one W adatom on strained Mo(110) (εxx = εyy = +1.5%); r2SCAN+rVV10; nearest-neighbor Mo distance at the lowest-energy site: 2.41 Å; had at the global-minimum site (zero at the clean surface's outermost atom): 1.77 Å; Bader charge at the lowest-energy site: -0.22 e; adatom local spin magnetic moment, magnitude, by Hirshfeld analysis at the energetically most favourable site: 0.00 μ_B